Computed values

* Mg3Rh3Bi intermetallic (R-3m), neutral bismuth vacancy (V(Bi)), 28-atom supercell, referenced to the pure elements: OFR2 (remark: doubtful: it includes the strain energy of another functional's geometry) formation enthalpy 2.57 eV
* Pt4Ni4Ga (I4/mmm): r2SCAN (remark: doubtful) C44 121.7 GPa, Poisson's ratio νH in the Hill approximation 0.323, aggregate compressional wave velocity VP 4.771 km s⁻¹, transverse wave speed cT in a polycrystalline solid 2.439 km s⁻¹, Debye temperature ΘD from the average sound velocity 345.2 K
* Au3GaSn intermetallic (P21/m), (010) face, 8.4 Å thick film: HSE12s+SOC E_vac − EF 4.68 eV
* D023 MgAg3 (I4/mmm), (100) surface, 10.2 Å film: r2SCAN average nearest-neighbour interatomic distance 2.860 Å, film thickness (nucleus to nucleus) 8.355 Å, separation of the closest pair of atoms 2.824 Å
* CuGaTe2 (P3m1), (11-20) surface, 4.2 Å film: HSE06 (remark: doubtful: this k-mesh is coarse for a metal) ionization potential 5.72 eV
* calcium aluminum nitride Ca4Al2N (I41/amd), (110) face, 5.1 Å thick film: PBEsol E_vac − EF 2.47 eV
* AuAgCuIn intermetallic (P3m1): SOGGA average DOS within approximately ±0.2 eV of the Fermi level 0.309 states/eV per atom
* ZrCo4Pd intermetallic (F-43m), substitutional nickel on the cobalt site (Ni(Co)), 1 out of 16: PBEsol average DOS within approximately ±0.4 eV of the Fermi level 1.276 states/eV per atom, degree of spin polarisation around EF -65.07 %, net spin magnetization integrated over the cell 20.88 μ_B, largest atomic spin magnetic moment 1.488 μ_B
* Ti3Ni, (001) film, about 8 Å thick, with Pt for the outermost Ni: r2SCAN computed energy gap 0.00 eV
* zirconium boride Zr3B4 (Immm), (100) face, 8.0 Å thick film: HSEsol computed energy gap 0.00 eV
* Ge4C (P-1), substitutional indium on the germanium site (In(Ge)) (site 4 of 4), 1 out of 24: PBEsol average DOS within approximately ±0.4 eV of the Fermi level 0.109 states/eV per atom
* FeGa4Al intermetallic (I4/mcm): vdW-DF2 total magnetic moment per atom 0.20 μB/atom
* HfPtNiZn intermetallic (I-4m2), neutral nickel-on-platinum antisite defect (Ni(Pt)), 32-atom host supercell: r2SCAN average DOS within approximately ±0.4 eV of the Fermi level 0.461 states/eV per atom
* InGa5N5Sb (P3m1), neutral nitrogen vacancy (V(N)) (site 1 of 5), 36-atom host supercell: PBEsol average DOS within approximately ±0.4 eV of the Fermi level 0.097 states/eV per atom
* TaW2 intermetallic (I4/mmm): OFR2 average DOS within approximately ±0.4 eV of the Fermi level 0.441 states/eV per atom
* SrPS4(001) slab (P-1), 14.9 Å thick film: PBEsol computed smallest direct gap 2.443 eV
* barium silver iridium fluoride BaAg2IrF8 (P2/m), neutral lithium interstitial defect (Li(i)), 36-atom host supercell: r2SCAN (remark: doubtful: the average over energy may be far from the value at the Fermi level itself, and can even change the other way) average DOS within approximately ±0.4 eV of the Fermi level 0.235 states/eV per atom
* niobium vanadium oxide NbVO5 (P21/m): HSE06 computed maximum gap around the Fermi energy 3.526 eV, computed energy gap between occupied and unoccupied states 3.526 eV
* In2GaBAs4 (Pm), substitutional nitrogen on the arsenic site (N(As)) (site 7 of 8), 1 out of 16: HSE06 computed energy gap between occupied and unoccupied states 0.056 eV
* Sc4Rh2PdZn intermetallic (R-3m), substitutional tantalum on the scandium site (Ta(Sc)) (next to 1 Pd, 4 Rh and 3 Zn), 1 out of 16: HSE06 substitutional energy 1.40 eV
* zirconium chromium aluminum carbide ZrCrAlC (P-6m2): HSE06 (remark: doubtful: it includes the strain energy of another functional's geometry) E_form -0.28 eV/atom
* CdHg6SeTe6 (Imm2), substitutional indium on the mercury site (In(Hg)) (site 1 of 3), 1 out of 12: r2SCAN a-axis lattice constant 4.592 Å, lattice parameter b 32.63 Å, unit cell dimension c 6.525 Å, average bond length at the dopant site (4 nearest neighbors) 2.841 Å, per-atom volume change ΔV/V0 1.127 %
* IrRhCoAl3 (P4mm), (110) surface, 8.3 Å film: PET-OMat-S (machine-learned potential) surface formation energy 1.90 J/m2
* Hf2CoSn intermetallic (P21/m): PBEsol E_form -0.40 eV/atom
* ordered Ta1.5Nb1.5In (I4mm): LDA (remark: doubtful: it includes the strain energy of another functional's geometry) excess enthalpy over a mechanical mixture of P4/mmm Ta3In and P4/mmm Nb3In -10.05 meV/atom
* HfAg3 intermetallic (P4/nmm), neutral hafnium vacancy (V(Hf)), 32-atom host supercell: PBEsol average DOS within approximately ±0.4 eV of the Fermi level 0.482 states/eV per atom
* HfPd3Te7Se (P3m1), substitutional nickel on the palladium site (Ni(Pd)) (site 3 of 3), 1 out of 9: r2SCAN+rVV10 substitutional energy 0.25 eV
* Mg2Zn4S5Te (P3), substitutional indium on the magnesium site (In(Mg)) (4-fold site), 1 out of 6: PBEsol net spin magnetization integrated over the cell 0.926 μ_B, largest atomic spin magnetic moment 0.216 μ_B
* beta-CuCNS (R3m): HSE06 computed energy gap 3.53 eV; vs observed: optical gap 3.6 eV (β, p-type, absorption edge at 345 nm, diffuse reflectance)
* IrIn2 intermetallic, (110)-oriented film, t ≈ 9 Å, outermost In atoms replaced with Mg: PBEsol (remark: doubtful) average DOS within approximately ±0.2 eV of the Fermi level 0.445 states/eV per atom
* calcium yttrium tin nitride CaY2SnN (P4/mmm): LDA average DOS within approximately ±0.4 eV of the Fermi level 0.417 states/eV per atom
* yttrium manganese carbide YMnC2 (P63/mmc), (11-20) face, 5.0 Å thick film: HSE06 (remark: doubtful: the cells may differ in a second way, such as a distortion that only some of them made, so their differences needn't come from the stated change) average DOS within approximately ±0.2 eV of the Fermi level 0.163 states/eV per atom, degree of spin polarisation around EF -37.44 %